HSE06 gives interstitial O near the interface of SiO2 on 4H-SiC(11-20) (1.7 Å into the 4H-SiC from interface 2, bonded to 3 Si at charge +2, bonded to 1 C + 1 Si at charge -2, Fermi level at the VBM of 4H-SiC, against O2 molecules) (remark: one site in one model; includes a wider rearrangement of the stack; not checked against measurements) an E^f (q = -1) of 1.73 eV and an E^f (q = -2) of 4.70 eV.